Calculated properties

According to HSE06 + transition-state theory with r2SCAN prefactors, O-vacancy defect in a-InGaZnO4 cooled at 3 K ps⁻¹ (168-atom supercell, sample 8) (remark: a learned potential made the glass; not checked against measurements; corrected for the glass's own relaxation) has a log10 of the effective defect diffusivity in cm²/s at 100 °C, Fermi level at the conduction band minimum, including trapping at charge 0 of -23.7, a log10 of the effective defect diffusivity in cm²/s at 200 °C, Fermi level at the conduction band minimum, including trapping at charge 0 of -19.0, a log10 of the effective defect diffusivity in cm²/s at 300 °C, Fermi level at the conduction band minimum, including trapping at charge 0 of -16.0 and a log10 of the effective defect diffusivity in cm²/s at 400 °C, Fermi level at the conduction band minimum, including trapping at charge 0 of -13.9.